## Ag2ZnGa [Cmmm]
MACE-MPA-0 (machine-learned potential) results
frequency of the lowest Γ-point optical mode (negative values denote imaginary frequencies): 26.69 cm⁻¹

## Sr2SiO4 [P21/m]
revPBE0 results
frequency of the lowest Γ-point optical mode (negative values denote imaginary frequencies): -39.87 cm⁻¹

## K2YO6Cl [Fm-3m]
r2SCAN+D3(BJ)-ATM results
frequency of the lowest Γ-point optical mode (negative values denote imaginary frequencies): 172.9 cm⁻¹
direction-averaged optical dielectric constant: 3.837
n_avg (long-wavelength limit, mean over directions): 1.959
birefringence n∥ − n⊥ relative to the optic axis: 0.000

## AlGa3P2Sb2 [C2], -2% biaxial strain parallel to (100)
PBEsol results
frequency of the lowest Γ-point optical mode (negative values denote imaginary frequencies): 65.88 cm⁻¹

## rocksaline MgMoN2, -1% uniaxial deformation along [0001]
PBEsol results
frequency of the lowest Γ-point optical mode (negative values denote imaginary frequencies): 125.9 cm⁻¹
lattice thermal conductivity at 300 K, averaged over x, y and z: 57.64 W/mK
κ_lat ⊥ c at 300 K: 70.60 W/mK
c-axis lattice thermal conductivity at 300 K: 31.70 W/mK
Tr(κL)/3 at 300 K with zero isotopic mass variance: 71.59 W/mK

## Mg6TiO8 [Fm-3m], -1.5% uniaxial strain along [001]
r2SCAN results
frequency of the lowest Γ-point optical mode (negative values denote imaginary frequencies): 193.8 cm⁻¹

## In5B2AsSb6 [R3m]
PET-OMAD-S (machine-learned potential) results
frequency of the lowest Γ-point optical mode (negative values denote imaginary frequencies): 18.53 cm⁻¹

## RaSrSTe [R3m]
r2SCAN results
frequency of the lowest Γ-point optical mode (negative values denote imaginary frequencies): 67.36 cm⁻¹
direction-averaged optical dielectric constant: 4.884
n_avg (long-wavelength limit, mean over directions): 2.210
birefringence n∥ − n⊥ relative to the optic axis: 0.001

## Mo2Si [I4/mcm]
HSE06 results
frequency of the lowest Γ-point optical mode (negative values denote imaginary frequencies): 131.0 cm⁻¹

## Mo2RuNi [P4/mmm]
MACE-MPA-0 (machine-learned potential) results
frequency of the lowest Γ-point optical mode (negative values denote imaginary frequencies): 114.9 cm⁻¹

## Na2LiAg3C6 [R32], +1.5% uniaxial strain along [11-20]
r2SCAN results
frequency of the lowest Γ-point optical mode (negative values denote imaginary frequencies): 36.33 cm⁻¹
direction-averaged optical dielectric constant: 3.565
n_avg (long-wavelength limit, mean over directions): 1.888

## TiZn5 [Cmmm], on the lattice of HfZn5
PET-MAD-S 1.6 (machine-learned potential) results
frequency of the lowest Γ-point optical mode (negative values denote imaginary frequencies): 86.99 cm⁻¹

## cubic Pt3Al, under uniaxial strain of -2.25% in the [111] direction, other dimensions fixed
HSE06 results
frequency of the lowest Γ-point optical mode (negative values denote imaginary frequencies): 107.4 cm⁻¹

## Hf2N [I41/amd], constrained to the Ti2N lattice
SevenNet-0 (machine-learned potential) results
frequency of the lowest Γ-point optical mode (negative values denote imaginary frequencies): 103.0 cm⁻¹

## TiCuGaAl [Pmmm], constrained to the HfCuGaAl lattice
PET-MAD-S 1.6 (machine-learned potential) results
frequency of the lowest Γ-point optical mode (negative values denote imaginary frequencies): 100.3 cm⁻¹

## Sn2STe [R-3m], under 2 GPa
rVV10 results
frequency of the lowest Γ-point optical mode (negative values denote imaginary frequencies): -29.16 cm⁻¹